Task: estimate the DFT (PBEsol) result for BaPt [P6$_3$/mmc].
Answer: K$_0$ 58 GPa

Q: What does DFT (r2SCAN) give for Fe8Ni [R-3]?
A: The average energy of a set of vacancies is 1.93 eV.

Task: estimate the DFT (r2SCAN) result for C in an interstitial position in Mg$_6$Zn$_7$ [R$\bar{3}$m].
Answer: binding energy of a single interstitial C atom -2.04 eV, excess volume of the cell with one added C atom over the pristine cell 4.0 Å³ and net cell magnetic moment change ΔM for one added C atom 0.00 Bohr magnetons

Q: What does QSGW give for Sn$_2$O$_3$ [R$\bar{3}$]?
A: The minimum vertical gap E$_g$,dir in qsGW is 4.94 eV.

Task: estimate the DFT (r2SCAN) result for the neutral O vacancy in pucherite (BiVO$_4$) (O-rich).
Answer: formation energy E$_f$ 3.82 eV

Task: estimate the DFT (r2SCAN) result for C in an interstitial position in Pt$_3$Ge$_2$ [Pnma].
Answer: binding energy of a single interstitial C atom -3.12 eV, excess volume of the cell with one added C atom over the pristine cell 7.8 Å³ and net cell magnetic moment change ΔM for one added C atom 0.00 Bohr magnetons

Task: estimate the DFT (r2SCAN) result for Li$_4$Sr$_3$Ge$_2$N$_6$ [C2/m].
Answer: E$_{form}$ -0.73 eV per atom

Task: estimate the r2SCAN+rVV10 result for La$_4$Sb$_3$(1 1 0) [I$\bar{4}$3d].
Answer: specific surface energy 1.07 J/m^2

Task: estimate the r2SCAN, with HSE06's ε∞ result for scheelite GdTaO$_4$.
Answer: max. Gamma-point phonon frequency (incl. LO/TO splitting) 819 cm^-1

Task: estimate the r2SCAN+rVV10 result for Zn$_3$Cr$_3$O$_8$ [R$\bar{3}$m].
Answer: net spin moment 0.57 Bohr magnetons per atom

Q: What does the study of adsorption in HSE06 (starting from r2SCAN's structures) give for NbGaSi(1 3 1) [Cmcm]?
A: The HSE06 adsorption energy of O is -0.993 eV.

Q: What does the study of a defect (r2SCAN, against HSE06's band edges) give for Ni in an interstitial position in MgCdSi$_2$P$_4$ [I$\bar{4}$]?
A: The defect formation energy (DFE) with E$_F$ at the center of the band gap, under defect-favoring growth conditions is 1.37 eV and the energy to form the interstitial from its elemental reservoir at a mid-gap Fermi level is 0.73 eV.